DFT results

DD-r2SCAN gives Si-site Zn (Zn(Si)) in zinc-blende silicon carbide (in its lowest form at each charge) (remark: not checked against measurements) a relaxation volume of the defect with charge 0 of 5.1 Å3, a biaxial strain coefficient of the formation energy, (001) plane, tensile strain positive, charge state q = 0 of -101 meV/%, a dE_f/dε for uniaxial stress ∥ [110] (ε > 0 in tension, q = 0, min. over orientations) of -65 meV/% and a maximum ∂E_form/∂ε over orientations, uniaxial tension along [110] with lateral relaxation, charge state 0 of -43 meV/%.